PBE+D3(BJ) predicts that WSSe in P-6m2 has a ΔH_f of -0.7 eV per atom. rev-vdW-DF2 predicts that trigonal ordered MoSe0.5Te1.5 in No. 156 has a ΔH_f of -0.3 eV per atom. PW91 predicts that orthorhombic K2BaSi4 in No. 46 has a calculated lowest direct bandgap of 1.317 eV. PBE gives cubic K2PdCl6 in No. 225 a calculated band gap E_g of 1.2 eV. PBE predicts that trigonal CdZn5S5Se in No. 156 ((11-20) biaxial strain, ε = -2%) has an E(ε) − E(0) of 6.456 meV atom⁻¹ and an average in-plane normal stress (+ tensile, − compressive) of -2.285 GPa. optB88-vdW predicts that GeSi3C6 in Cm (-1.2% biaxial strain in the (010) plane) has a DOS near E_F (about ±0.2 eV) of 0.073 states/eV per atom. PBEsol gives orthorhombic PbSnSTe in No. 25 a V/N of 29 Å³ per atom. MS2 gives trigonal YAlN2 in No. 156 a CBM effective mass of 0.25 m_0. PBE+rVV10L predicts that cubic Fe3Ge in No. 221 (remark: doubtful: it includes the strain energy of another functional's geometry) has a ΔH_f of -0.1 eV per atom. PET-MAD-S 1.6 (machine-learned potential) predicts that YCoGa5 in P4/mmm (at 6 GPa) has a V/N of 16 Å³ per atom. PBE gives rhombohedral LiAgTa2O6 in No. 146 a CBM effective mass of 0.93 m_0. PBEsol predicts that Hf3Mo2WC3N3 in P31m has a DOS near E_F (about ±0.4 eV) of 0.362 states/eV per atom. RPBE predicts that rhombohedral ordered Cu3P1.5As0.5 in No. 166 (remark: doubtful) has a DOS near E_F (about ±0.2 eV) of 0.602 states/eV per atom. rev-vdW-DF2 gives rhombohedral In4C2Sn in No. 160 ((0001) biaxial strain, ε = +4.5%) an a of 3.751 Å, a c of 39.89 Å, a volumetric mass density of 6.169 g/cm³, a mean nearest-neighbour distance of 2.535 Å, a shortest bond length from Sn to its first coordination sphere of 2.919 Å and a first-shell Sn bond distance (max.) of 2.919 Å. SevenNet-l3i5 (machine-learned potential) predicts that Sn2GeC in P3m1 has an arithmetic mean of the Voigt and Reuss shear moduli of 20.73 GPa, a Young's modulus E in the Hill approximation of 56.65 GPa, an elastic tensor component C11 of 90.84 GPa, an elastic tensor component C12 of 51.12 GPa, an elastic tensor component C13 of 57.45 GPa and an elastic tensor component C33 of 136.4 GPa. rVV10 gives monoclinic ordered Sn0.125Ge0.875O in No. 8 a hole conductivity effective mass (directional harmonic mean) of 0.553 m_0.